DFT results

Calculations on Zn$_2$TeO$_3$Cl$_2$ in Pccn, orthorhombic with hybrid DFT (HSE06) yield a computed minimum direct band gap of 5.11 eV, a computed band gap with SOC of 5.00 eV and a computed min. direct gap (incl. SOC) of 5.04 eV.
Calculations on C3H10N2O3 in P21/c with r2SCAN+rVV10 yield an electron effective mass at 2° from [101] of 1.0 m₀, an effective mass of electrons along the crystallographic b axis of 1.1 m₀ and an electron effective mass at 4° from [10$\bar{1}$] of 2.2 m₀.
Calculations on MgRh5Al4 in P4/mmm with DFT (r2SCAN) yield a n(Rh 4d) per atom summed over filled states of 8.6, a mean energy of the filled rhodium 4d states measured from the Fermi level of -3.05 eV, a n(Al 3p) per atom summed over filled states of 2.1 and a mean energy of the filled aluminum 3p states measured from the Fermi level of -4.44 eV.
With DFT (r2SCAN), we obtain for Sn$_4$IrLa$_2$ in Amm2, orthorhombic a computed band gap with SOC of 0.00 eV.
With r2SCAN+rVV10, we obtain for rhombohedral Ce1 Na1 Po2 in R-3m a mean Na Bader volume of 10.5 Å^3, a mean Ce Bader volume of 23.8 Å^3 and a mean Po Bader volume of 54.3 Å^3.
Calculations on C$_{28}$H$_{38}$Cl$_2$Cu$_2$N$_2$P$_2$PtS$_2$ in P$\bar{1}$, triclinic with r2SCAN+rVV10 yield a ΔE$_{hull}$ of 208 meV/atom, an energy of cohesion of 4.55 eV/atom, a ρ$_{calc}$ of 1.87 g/cm3 and an E$_{form}$ (SOC) of -0.073 eV/atom.
Calculations on CoCeLi$_2$O$_4$ in I$\bar{4}$2m, tetragonal with hybrid DFT (HSE06) yield a computed minimum direct band gap of 2.51 eV.
Calculations on AuAgF$_3$ in P2$_1$/c, monoclinic with DFT (r2SCAN) yield a ΔE$_{hull}$ of 39 meV/atom, an energy of cohesion of 2.93 eV/atom, a ρ$_{calc}$ of 8.14 g/cm3 and an E$_{form}$ (SOC) of -1.157 eV/atom.
Calculations on CuSbO3F in P-1 with r2SCAN+U yield a largest spin magnetic moment in an atom-centered sphere of 0.71 Bohr magnetons.
With DFT (r2SCAN), we obtain for SrTm2S4 in Pnma an energy offset between the first and second valence bands of 0.06 eV.
Calculations on Al$_5$Co$_6$Si in Cmmm, orthorhombic with DFT (r2SCAN) yield a principal component of the electric field gradient at the silicon site of -0.34 ×10²¹ V/m² and a quadrupole asymmetry parameter for silicon of 0.37.
With DFT (r2SCAN), we obtain for Pd$_3$NiZr$_3$As$_4$ in Pm, monoclinic a n(As 4s) per atom summed over filled states of 1.5, a mean energy of the filled arsenic 4s states measured from the Fermi level of -12.02 eV, a n(As 4p) per atom summed over filled states of 3.7 and a mean energy of the filled arsenic 4p states measured from the Fermi level of -4.09 eV.